PET-OMat-S (machine-learned potential) predicts that Bi1 Cs1 Na1 Tl1 [R3m, no. 160] has a Hill-averaged shear modulus G_H of 5.49 GPa, a polycrystalline Young's modulus (Hill) of 14.03 GPa, a second-order elastic constant C11 of 21.25 GPa, a second-order elastic constant C12 of 9.47 GPa, a second-order elastic constant C13 of 4.97 GPa and a second-order elastic constant C33 of 15.99 GPa.
DFT (PBEsol) predicts that wurtzite-stannite MgCu2SiSe4 ((010) plane strained biaxially by +4.5%, remaining dimensions unchanged) (remark: doubtful) has a harmonic mean of the directional hole effective masses of 0.295 m_0.
HSE06 hybrid DFT gives Al1 Au2 Cu1 Te4 [Aem2, no. 39] a calculated bandgap energy of 0.00 eV.
PBEsol+DMFT predicts that Fe1 Ir1 Pd6 [P4/mmm, no. 123] has a calculated bandgap energy of 0.00 eV.
SevenNet-0 (machine-learned potential) gives Fe8 Mn1 Pd3 [Pmmm, no. 47] a lowest optical-branch frequency at the BZ center (negative for an imaginary mode) of -129.2 cm^-1.
r2SCAN meta-GGA predicts that Pd3 Pt2 Ru1 Si3 [Amm2, no. 38] has a bulk modulus K of 201 GPa.
DFT (PBEsol) predicts that ordered CuS0.5Te0.5 [R3m, no. 160] has a density of states N(E) averaged over approximately E_F ± 0.4 eV of 0.696 states/eV per atom.
r2SCAN+rVV10 gives Sn2NiF6 [P-3] (spins alternating (10-11) planes) a cell volume per atom of 13.8 Å³/atom.
LAK predicts that C3 Hf1 N3 Zr5 [Cm, no. 8] has a density of states N(E) averaged over approximately E_F ± 0.4 eV of 0.266 states/eV per atom.
GFN1-xTB (tight binding) gives Al2 As1 In4 P5 [P3m1, no. 156] a bulk modulus K of 65 GPa.
r2SCAN meta-GGA gives CoRu5Sn6 [C2/m] (+2.4% biaxial strain in the (001) plane, other dimensions held) (remark: doubtful) a strain energy of 20.61 meV/atom and an average in-plane normal stress (+ tensile, − compressive) of 6.632 GPa.
AK13 gives Rb2ZnGeSe4 [P4/nbm] a calculated direct gap E_g,dir of 2.526 eV.
HSE06 hybrid DFT gives Cd4 Hg2 Se1 Te5 [Cm, no. 8] (at 1 gigapascals) a cell volume per atom of 33.5 Å³/atom.
rVV10 gives IrSnSe4 [P2/m] a cell volume per atom of 23.4 Å³/atom.
BEEF-vdW predicts that C20H16Br4InS8Se8 [P-1, no. 2] has a density of states N(E) averaged over approximately E_F ± 0.4 eV of 0.071 states/eV per atom.
r2SCAN meta-GGA gives Ag5 Ta1 [P-62m, no. 189] (remark: doubtful) a cell volume per atom of 17.2 Å³/atom.
revTPSS gives Al2 Ga1 N4 Y1 [Cmmm, no. 65] an E_form of -0.90 eV atom⁻¹.
PET-OMat-S (machine-learned potential) gives Ba3 Br2 Ge1 [Immm, no. 71] a bulk modulus K of 19 GPa.
mBJ predicts that BeTe [F-43m] (+0.8% biaxial strain in the (111) plane) has a harmonic mean of the directional hole effective masses of 0.342 m_0.
EV93 predicts that Cd1 Mo1 O6 Te1 [P-421m, no. 113] (uniaxial strain ε = +1% along [110]) has a calculated bandgap energy of 3.24 eV. As measured, unstrained Cd1 Mo1 O6 Te1 (tetragonal, P-421m) has a band gap of 3.59 eV.
rVV10 predicts that C12H14N2O2Te4 [P21/c, no. 14] has an E_form of -0.08 eV atom⁻¹.
HSE06 hybrid DFT predicts that C12H36Cl12O6S6Tc3 [P-1, no. 2] has a highest spin moment of any atom of 2.322 μB.
r2SCAN+rVV10 gives C5H8F4N2O [C2/c, no. 15] a lowest optical-branch frequency at the BZ center (negative for an imaginary mode) of 17.97 cm^-1.
HSE06+D3(BJ) predicts that C16H4F6P2Te2 [P-1, no. 2] has a cell volume per atom of 13.3 Å³/atom.